Simulation summary

CdTiGa2 (P4/mmm) by rev-vdW-DF2 -> average volume per atom 17 Å³/atom